First-principles data

DFT (PBE) run on NbWO4 (Cmmm), ε = +1.5% along [100], all other strain components zero finished: density of states within about 0.2 eV of the Fermi energy = 0.481 states/eV per atom
optB88-vdW run on SbFeO2S (Pmm2) finished: density of states within about 0.2 eV of the Fermi energy = 0.389 states/eV per atom, spin polarization near EF = -6.64 %, highest spin moment of any atom = 2.592 μB